Computed values

Crystal, Space group, System, Method, Remark, Result
tetragonal NiPd4, I4/mmm, +2% uniaxial strain along [110], PBEsol, -, lowest ω_opt(Γ) (< 0 if imaginary) 90.33 1/cm
cubic Mo5Ta3, Im-3m, -, LDA, -, B0 266 GPa
cubic CoFeMoSi, F-43m, -, r2SCAN, -, lowest ω_opt(Γ) (< 0 if imaginary) 223.4 1/cm
orthorhombic BiNa2Cs, Pmmn, at 1.5 GPa, r2SCAN, doubtful: the result may have an error that comes from the set-up or the analysis; without LO-TO splitting, maximum zone-center phonon frequency (no LO-TO splitting) 165 1/cm
orthorhombic MoFeTi, Imma, -, HSE06, -, calculated bandgap energy 0.00 eV
orthorhombic Ga2ZnO4, Imma, -, PBEsol, -, formation enthalpy -1.80 eV/atom
orthorhombic AlZnCa2, Cmcm, -, HSE06, -, calculated bandgap energy 0.00 eV
trigonal Y2LaNC2, P-3m1, -, r2SCAN, -, lattice constant a 3.609 angstrom; unit cell dimension c 9.104 angstrom; crystallographic density Dx 5.737 g/cm^3; nearest-neighbor distance averaged over all atoms 2.551 angstrom; shortest Y–X distance (X in the first shell) 2.498 angstrom; largest Y–ligand distance in the first coordination shell 2.571 angstrom
tetragonal LiRbSe, P4/nmm, -, LDA, -, B0 27 GPa
monoclinic WNbTa4, C2/m, -, r2SCAN, -, D(E) averaged from about 0.2 eV below to about 0.2 eV above EF 1.100 states/eV per atom
tetragonal RhScMg, I4mm, -, r2SCAN, -, mean atomic volume 18.4 Å³ per atom
rhombohedral Al2In2P3As, R3m, -, LDA, -, calculated smallest valence-to-conduction band gap at the same k-point 0.797 eV
orthorhombic Sn2CuAu2Co, Immm, -, HSE06, not the ground state; doubtful, mean atomic volume 18.4 Å³ per atom
orthorhombic Sn2CuAu2Ni, Immm, at 4 GPa, MVS, -, D(E) averaged from about 0.2 eV below to about 0.2 eV above EF 0.383 states/eV per atom
tetragonal Fe2GaV, P4/mmm, -, r2SCAN, -, D(E) averaged from about 0.2 eV below to about 0.2 eV above EF 0.146 states/eV per atom
Fe2Co, Cmmm, -, HSE06, -, net magnetization 2.54 Bohr magnetons per atom